First-principles data

When the (001) facet of RbSmC2O6 in C2/c (13.3-Å-thick slab) is calculated with r²SCAN (remark: doubtful: it includes the strain energy of another functional's geometry), the surface energy is 0.37 J/m².
We ran MACE-MPA-0 (machine-learned potential) on the (11-20) facet of strontium metatantalate (SrTa2O6) in P-31m (10.6-Å-thick slab) and found that its surface energy is 0.85 J/m².
When the (110) facet of intermetallic Ag4CuZn5 in P4/mmm (6.3-Å-thick slab) is calculated with HSE (remark: doubtful: it includes the strain energy of another functional's geometry), the surface energy is 1.01 J/m².
When the (001) facet of intermetallic PdAg2 in Pnma (4.5-Å-thick slab) is calculated with HSE (remark: doubtful: it includes the strain energy of another functional's geometry), the surface energy is 0.99 J/m².
We ran HSE on the (11-20) facet of mercury phosphide (HgP2) in Cm (8.3-Å-thick slab) (remark: doubtful: it includes the strain energy of another functional's geometry) and found that its surface energy is 0.53 J/m².
We ran r2SCAN+rVV10 on the (0001) facet of intermetallic Ta2MoCo9 in P-3m1 (6.2-Å-thick slab) and found that its surface energy is 2.96 J/m².
When the (010) surface of HfZr3N2 in Amm2 (7.6 Å film) is calculated with r2SCAN+SOC (remark: doubtful: it includes the strain energy of another functional's geometry), the surface energy is 2.21 J/m².
We ran BEEF-vdW on the (110) facet of intermetallic Sc4ZrRh in C2/m (12.6-Å-thick slab) (remark: doubtful: it includes the strain energy of another functional's geometry) and found that its surface energy is 1.52 J/m².
We ran r²SCAN on the (010) facet of calcium zirconate (CaZrO3) in Cmcm (5.2-Å-thick slab) and found that its surface energy is 1.82 J/m².
When the (11-20) facet of intermetallic Pt2NiCuAl6 in P3m1 (6.2-Å-thick slab) is calculated with DFT-LDA (remark: doubtful: it includes the strain energy of another functional's geometry), the surface energy is 1.79 J/m².
When the (001) facet of intermetallic Au3Ag2Zn2 in C2/m (18.9-Å-thick slab) is calculated with r²SCAN, the surface energy is 1.19 J/m².
When the (10-11) facet of D019 trititanium aluminide (13.5-Å-thick slab) is calculated with GGA-PBEsol, the surface energy is 2.28 J/m².